First-principles data

Formula & Space group & Method & Result \\
\hline
trigonal NaTlGeF$_{6}$ & P312, #149 & r²SCAN & m*$_{DOS}$ (electrons) 0.66 m_0; 300 K effective density of conduction-band states N$_{C}$ 1.3e+19 cm^-3; energy offset of the second conduction band from the first 1.78 eV; hole effective mass m$_{h}$* 1.6 m_0; valence band DOS mass 2.4 m_0; N$_{V}$ (300 K) 9.5e+19 cm^-3 \\
C17H14O & P-1 & r²SCAN+rVV10 & m*$_{DOS}$ (electrons) 9.5 m_0; 300 K effective density of conduction-band states N$_{C}$ 7.4e+20 cm^-3; energy offset of the second conduction band from the first 0.05 eV; hole effective mass m$_{h}$* 21 m_0; valence band DOS mass 11 m_0; N$_{V}$ (300 K) 9.1e+20 cm^-3 \\
monoclinic RbTlHfS$_{3}$ & P2$_{1}$/m, #11 & r²SCAN+rVV10 & m*$_{DOS}$ (electrons) 2.2 m_0; 300 K effective density of conduction-band states N$_{C}$ 8.4e+19 cm^-3; energy offset of the second conduction band from the first 0.17 eV; hole effective mass m$_{h}$* 0.69 m_0; valence band DOS mass 1.8 m_0; N$_{V}$ (300 K) 6e+19 cm^-3 \\
trigonal K$_{2}$Hf(AsO$_{4}$)$_{2}$ & P$\bar{3}$, #147 & r²SCAN & m*$_{DOS}$ (electrons) 0.52 m_0; 300 K effective density of conduction-band states N$_{C}$ 9.5e+18 cm^-3; energy offset of the second conduction band from the first 1.24 eV; hole effective mass m$_{h}$* 11 m_0; valence band DOS mass 17 m_0; N$_{V}$ (300 K) 1.8e+21 cm^-3 \\
Na2Cu2PoO6 & C2/m & r²SCAN & m*$_{DOS}$ (electrons) 0.74 m_0; 300 K effective density of conduction-band states N$_{C}$ 1.6e+19 cm^-3; energy separation to the next conduction band of the same spin 0.47 eV; hole effective mass m$_{h}$* 13 m_0; valence band DOS mass 13 m_0; N$_{V}$ (300 K) 1.2e+21 cm^-3 \\
monoclinic C$_{8}$H$_{8}$Br$_{2}$N$_{4}$O$_{2}$Re & C2/c, #15 & r²SCAN+rVV10 & m*$_{DOS}$ (electrons) 6.3 m_0; 300 K effective density of conduction-band states N$_{C}$ 4e+20 cm^-3; energy separation to the next conduction band of the same spin 0.00 eV; separation between the spin-up and spin-down conduction band minima 2.86 eV; hole effective mass m$_{h}$* 3.2 m_0; valence band DOS mass 3.2 m_0 \\
orthorhombic CsMgPuSe$_{3}$ & Cmcm, #63 & r²SCAN+rVV10 & m*$_{DOS}$ (electrons) 18 m_0; 300 K effective density of conduction-band states N$_{C}$ 2e+21 cm^-3; energy separation to the next conduction band of the same spin 0.00 eV; valence band DOS mass 27 m_0; N$_{V}$ (300 K) 3.5e+21 cm^-3; valence-band separation E$_{v1}$ − E$_{v2}$ within the VBM spin channel 0.00 eV \\
triclinic TlWH$_{2}$Cl$_{8}$ & P$\bar{1}$, #2 & r²SCAN+U+rVV10 & m*$_{DOS}$ (electrons) 1.6 m_0; 300 K effective density of conduction-band states N$_{C}$ 5.1e+19 cm^-3; energy separation to the next conduction band of the same spin 0.17 eV; separation between the spin-up and spin-down conduction band minima 0.56 eV; hole effective mass m$_{h}$* 3.0 m_0; valence band DOS mass 2.3 m_0 \\
trigonal CsLiMnCl$_{6}$ & P312, #149 & r²SCAN+U+rVV10 & m*$_{DOS}$ (electrons) 7.5 m_0; 300 K effective density of conduction-band states N$_{C}$ 5.2e+20 cm^-3; energy separation to the next conduction band of the same spin 0.02 eV; separation between the spin-up and spin-down conduction band minima 1.75 eV; hole effective mass m$_{h}$* 6.9 m_0; valence band DOS mass 11 m_0 \\
triclinic Li$_{3}$Ag$_{3}$P$_{2}$S$_{8}$ & P1, #1 & r²SCAN & m*$_{DOS}$ (electrons) 0.92 m_0; 300 K effective density of conduction-band states N$_{C}$ 2.2e+19 cm^-3; energy offset of the second conduction band from the first 0.01 eV; hole effective mass m$_{h}$* 1.6 m_0; valence band DOS mass 2.0 m_0; N$_{V}$ (300 K) 7.1e+19 cm^-3 \\
C10H9N & P21/c & r²SCAN+rVV10 & m*$_{DOS}$ (electrons) 2.4 m_0; 300 K effective density of conduction-band states N$_{C}$ 9.2e+19 cm^-3; energy offset of the second conduction band from the first 0.00 eV; hole effective mass m$_{h}$* 6.6 m_0; valence band DOS mass 7.2 m_0; N$_{V}$ (300 K) 4.8e+20 cm^-3 \\
CdThTeO6 & P-31c & r²SCAN & m*$_{DOS}$ (electrons) 0.56 m_0; 300 K effective density of conduction-band states N$_{C}$ 1e+19 cm^-3; energy offset of the second conduction band from the first 0.53 eV; hole effective mass m$_{h}$* 3.0 m_0; valence band DOS mass 8.3 m_0; N$_{V}$ (300 K) 6e+20 cm^-3 \\
Ta8O13(SO4)8 & R-3 & r²SCAN & m*$_{DOS}$ (electrons) 14 m_0; 300 K effective density of conduction-band states N$_{C}$ 1.4e+21 cm^-3; energy separation to the next conduction band of the same spin 0.00 eV; separation between the spin-up and spin-down conduction band minima 0.00 eV; valence band DOS mass 11 m_0; N$_{V}$ (300 K) 9.6e+20 cm^-3 \\
trigonal KYPuCl$_{6}$ & P$\bar{3}$1c, #163 & r²SCAN+rVV10 & m*$_{DOS}$ (electrons) 4.1 m_0; 300 K effective density of conduction-band states N$_{C}$ 2.1e+20 cm^-3; energy separation to the next conduction band of the same spin 0.00 eV; separation between the spin-up and spin-down conduction band minima 0.16 eV; valence band DOS mass 26 m_0; N$_{V}$ (300 K) 3.2e+21 cm^-3 \\
triclinic C$_{15}$H$_{8}$Br$_{2}$O$_{3}$ & P$\bar{1}$, #2 & r²SCAN+rVV10 & m*$_{DOS}$ (electrons) 10 m_0; 300 K effective density of conduction-band states N$_{C}$ 8.1e+20 cm^-3; energy offset of the second conduction band from the first 0.03 eV; hole effective mass m$_{h}$* 5.8 m_0; valence band DOS mass 6.5 m_0; N$_{V}$ (300 K) 4.2e+20 cm^-3 \\
rhombohedral CsNa$_{2}$TlF$_{6}$ & R3, #146 & r²SCAN & m*$_{DOS}$ (electrons) 0.87 m_0; 300 K effective density of conduction-band states N$_{C}$ 2.1e+19 cm^-3; energy offset of the second conduction band from the first 4.96 eV; hole effective mass m$_{h}$* 25 m_0; valence band DOS mass 28 m_0; N$_{V}$ (300 K) 3.8e+21 cm^-3 \\
rhombohedral Cs$_{2}$HBr & R3m, #160 & r²SCAN+rVV10 & m*$_{DOS}$ (electrons) 0.49 m_0; 300 K effective density of conduction-band states N$_{C}$ 8.7e+18 cm^-3; energy offset of the second conduction band from the first 1.58 eV; hole effective mass m$_{h}$* 17 m_0; valence band DOS mass 26 m_0; N$_{V}$ (300 K) 3.3e+21 cm^-3 \\
monoclinic Sr$_{2}$CdReO$_{6}$ & C2/m, #12 & r²SCAN & m*$_{DOS}$ (electrons) 2.6 m_0; 300 K effective density of conduction-band states N$_{C}$ 1.1e+20 cm^-3; energy separation to the next conduction band of the same spin 0.22 eV; hole effective mass m$_{h}$* 5.2 m_0; valence band DOS mass 10 m_0; N$_{V}$ (300 K) 8e+20 cm^-3 \\
triclinic Ga$_{3}$V$_{8}$Mo$_{4}$S$_{24}$ & P1, #1 & r²SCAN & m*$_{DOS}$ (electrons) 7.3 m_0; 300 K effective density of conduction-band states N$_{C}$ 5e+20 cm^-3; energy separation to the next conduction band of the same spin 0.01 eV; separation between the spin-up and spin-down conduction band minima 0.15 eV; hole effective mass m$_{h}$* 31 m_0; valence band DOS mass 8.2 m_0 \\
Na2Ca3PuS6 & C2/m & r²SCAN & m*$_{DOS}$ (electrons) 5.8 m_0; 300 K effective density of conduction-band states N$_{C}$ 3.5e+20 cm^-3; energy separation to the next conduction band of the same spin 0.26 eV; separation between the spin-up and spin-down conduction band minima 1.18 eV; hole effective mass m$_{h}$* 1.3 m_0; valence band DOS mass 0.87 m_0 \\
hexagonal Rb$_{3}$V$_{2}$Br$_{9}$ & P6$_{3}$/mmc, #194 & r²SCAN+U+rVV10 & m*$_{DOS}$ (electrons) 0.96 m_0; 300 K effective density of conduction-band states N$_{C}$ 2.3e+19 cm^-3; energy separation to the next conduction band of the same spin 0.00 eV; separation between the spin-up and spin-down conduction band minima 1.14 eV; hole effective mass m$_{h}$* 3.7 m_0; valence band DOS mass 3.9 m_0 \\
triclinic NiMn$_{3}$Sn$_{2}$(PO$_{4}$)$_{6}$ & P1, #1 & r²SCAN+U & m*$_{DOS}$ (electrons) 12 m_0; 300 K effective density of conduction-band states N$_{C}$ 9.9e+20 cm^-3; energy separation to the next conduction band of the same spin 0.21 eV; hole effective mass m$_{h}$* 19 m_0; valence band DOS mass 9.8 m_0; N$_{V}$ (300 K) 7.7e+20 cm^-3 \\
monoclinic RaSr$_{2}$Mn$_{2}$Si$_{4}$O$_{14}$ & C2, #5 & r²SCAN+U & m*$_{DOS}$ (electrons) 3.6 m_0; 300 K effective density of conduction-band states N$_{C}$ 1.7e+20 cm^-3; energy separation to the next conduction band of the same spin 0.65 eV; separation between the spin-up and spin-down conduction band minima 1.84 eV; hole effective mass m$_{h}$* 14 m_0; valence band DOS mass 12 m_0 \\
hexagonal Eu$_{2}$IBr$_{3}$ & P6$_{3}$mc, #186 & r²SCAN+rVV10 & m*$_{DOS}$ (electrons) 1.2 m_0; 300 K effective density of conduction-band states N$_{C}$ 3.2e+19 cm^-3; energy separation to the next conduction band of the same spin 0.00 eV; separation between the spin-up and spin-down conduction band minima 0.57 eV; hole effective mass m$_{h}$* 26 m_0; valence band DOS mass 20 m_0 \\